- Sc2Pd8As (P4/mmm): r²SCAN spectral reflectance R(λ) at 450 nm 60 %, spectral reflectance R(λ) at 550 nm 58 %, spectral reflectance R(λ) at 633 nm 58 %, spectral reflectance R(λ) at 650 nm 56 %
- Ca3Cu7Ge4 (#44): r²SCAN spectral reflectance R(λ) at 450 nm 52 %, spectral reflectance R(λ) at 550 nm 51 %, spectral reflectance R(λ) at 633 nm 54 %, spectral reflectance R(λ) at 650 nm 55 %
- Zr3Rh (#63): r²SCAN spectral reflectance R(λ) at 450 nm 56 %, spectral reflectance R(λ) at 550 nm 59 %, spectral reflectance R(λ) at 633 nm 60 %, spectral reflectance R(λ) at 650 nm 61 %
- Sc2IrPt (#225): r²SCAN spectral reflectance R(λ) at 450 nm 24 %, spectral reflectance R(λ) at 550 nm 48 %, spectral reflectance R(λ) at 633 nm 66 %, spectral reflectance R(λ) at 650 nm 68 %
- Ba2Pd6SnP (#166): r²SCAN spectral reflectance R(λ) at 450 nm 47 %, spectral reflectance R(λ) at 550 nm 48 %, spectral reflectance R(λ) at 633 nm 50 %, spectral reflectance R(λ) at 650 nm 50 %
- In4SbAs3 (#215): r²SCAN+rVV10 spectral reflectance R(λ) at 450 nm 36 %, spectral reflectance R(λ) at 550 nm 38 %, spectral reflectance R(λ) at 633 nm 41 %, spectral reflectance R(λ) at 650 nm 41 %
- Gd3CCl3 (#214): r²SCAN spectral reflectance R(λ) at 450 nm 19 %, spectral reflectance R(λ) at 550 nm 19 %, spectral reflectance R(λ) at 633 nm 21 %, spectral reflectance R(λ) at 650 nm 23 %
- Sc8Si3AsTe4 (#166): r²SCAN spectral reflectance R(λ) at 450 nm 39 %, spectral reflectance R(λ) at 550 nm 38 %, spectral reflectance R(λ) at 633 nm 45 %, spectral reflectance R(λ) at 650 nm 46 %
- Ni2Cu (#71): r²SCAN spectral reflectance R(λ) at 450 nm 62 %, spectral reflectance R(λ) at 550 nm 66 %, spectral reflectance R(λ) at 633 nm 70 %, spectral reflectance R(λ) at 650 nm 70 %
- Ti2MnCoRh2Ga2 (#115): r²SCAN spectral reflectance R(λ) at 450 nm 51 %, spectral reflectance R(λ) at 550 nm 50 %, spectral reflectance R(λ) at 633 nm 48 %, spectral reflectance R(λ) at 650 nm 48 %
- YNi8In3 (R3m): r²SCAN spectral reflectance R(λ) at 450 nm 46 %, spectral reflectance R(λ) at 550 nm 55 %, spectral reflectance R(λ) at 633 nm 64 %, spectral reflectance R(λ) at 650 nm 65 %
- Pt2Cu5Ge (#55): r²SCAN spectral reflectance R(λ) at 450 nm 55 %, spectral reflectance R(λ) at 550 nm 59 %, spectral reflectance R(λ) at 633 nm 64 %, spectral reflectance R(λ) at 650 nm 65 %
- Mg5Pd2Zn (Pbam): r²SCAN spectral reflectance R(λ) at 450 nm 69 %, spectral reflectance R(λ) at 550 nm 75 %, spectral reflectance R(λ) at 633 nm 77 %, spectral reflectance R(λ) at 650 nm 77 %
- Li5Zn2Al2 (#164): r²SCAN spectral reflectance R(λ) at 450 nm 42 %, spectral reflectance R(λ) at 550 nm 33 %, spectral reflectance R(λ) at 633 nm 57 %, spectral reflectance R(λ) at 650 nm 62 %
- NaAu2 (#227): r²SCAN spectral reflectance R(λ) at 450 nm 50 %, spectral reflectance R(λ) at 550 nm 52 %, spectral reflectance R(λ) at 633 nm 77 %, spectral reflectance R(λ) at 650 nm 78 %
- Ag5MgS4 (#71): r²SCAN spectral reflectance R(λ) at 450 nm 25 %, spectral reflectance R(λ) at 550 nm 20 %, spectral reflectance R(λ) at 633 nm 18 %, spectral reflectance R(λ) at 650 nm 17 %